Computed values

| compound | space group | system | theory | result |
|---|---|---|---|---|
| A15 V3Sb | Pm-3n, No. 223 | Bi replacing Sb, sublattice concentration 1/8 | PBEsol+DMFT | largest lasting moment of a d shell in the paramagnet 0.163 μB; largest instantaneous moment of a d shell 1.917 μB |
| Co3Al4 | R-3m, No. 166 | - | PBEsol+DMFT | largest lasting moment of a d shell in the paramagnet 0.165 μB; largest instantaneous moment of a d shell 1.338 μB; mass enhancement of the quasiparticles 1.345 |